Simulation summary

Within rev-vdW-DF2, atomic I adsorbed on Ni/Si-terminated NiSi(111) precovered with 1.3 iPr-amd per nm² (1.54 nm² cell, iPr-amd: N,N'-diisopropylacetamidinate) (remark: the layer rearranges into a higher form than its reference, and a lower one may exist) is found to have a shortest bond from adsorbate I to surface Si of 2.58 Å.